M-fergusonite lutetium niobate was studied in r²SCAN, where its magnetic moment equals 0.00 μB/atom. AgTmTe2 (P-3m1, No. 164) was studied in phonons at Γ and the response to a field (PBEsol), where its static permittivity, as AMSET was given it equals 27.4 and its polar phonon's effective energy equals 16 meV. AcOI (P4/nmm) was studied in r²SCAN+D4, where its density equals 7.37 g/cm³ and its energy above competing phases equals -183 meV/atom. KAsS2 (C2/c) was studied in r²SCAN, of the electrons alone, at long wavelengths, where its birefringence equals 1.052 and its refractive index equals 2.275.